compound	symmetry	theory	phonon-limited resistivity at 300 K along the best direction in r2SCAN [μΩ cm]
NdZrH4	P4/mmm	r2SCAN	17.48
Hf4GeN3	P63/mmc	r2SCAN	31.79